Simulation summary

Formula; Case; Method; Remark; Log10 of the reaction probability per collision from the gas (300 °C, if the layer doesn't block it)
reaction Al(CH3)3* → Al(CH3)2* + CH3* on Ru(10-15) precovered with 2.4 Me-amd per nm²; 1.69 nm² cell, Me-amd: N,N'-dimethylacetamidinate; harmonic transition-state theory on r²SCAN+rVV10//rev-vdW-DF2; "the same calculation in rev-vdW-DF2 missed its lab check on clean surfaces' barriers; the barrier may be far too high, as the path may not begin at the reactant's lowest pose; any barrier to entering the layer is left out; may be too fast, as any rise to the separated fragments isn't counted"; 0.0